Computed values

formula & symmetry & theory & result \\
\hline
F7HfLu & P21 & r²SCAN & density 6.04 g cm⁻³; decomposition energy ΔE_d (compound minus competing phases) 12 meV/atom; atomisation energy per atom 6.08 eV/atom \\
Ag5Mg & P-62m & r²SCAN & density 8.96 g cm⁻³; decomposition energy ΔE_d (compound minus competing phases) 7 meV/atom; atomisation energy per atom 2.76 eV/atom; density of states at the Fermi level 0.27 per eV per atom \\